compound & space group & case & theory & remark & electron affinity [eV] \\
\hline
BiSb3S3Te3 & Pm & sheet, 1 layer & DFT-LDA & doubtful & 4.68 \\